Simulation summary

[r2SCAN on r2SCAN+rVV10 geometries] bare (111)-oriented platinum surface, Cl atom (bonded to Hf, and to Pt of the surface; one of 3 alike) of intact adsorbed HfCl4, coverage 0.94 per nm²: Bader charge of Cl (ground state) = -0.49 e, Bader charge of Cl (with the core hole, counting its charge) = 0.01 e, adsorbate's gain of Bader electrons with the core hole (which overstates the charge transfer) = 0.59, range of the initial-state Cl 2p3/2 shifts over the like atoms (highest less lowest) = 0.05 eV